First-principles data

Q: What does DFT-PBEsol give for LaScAlGaO6 (R3)?
A: The calculated E_g is 4.6 eV.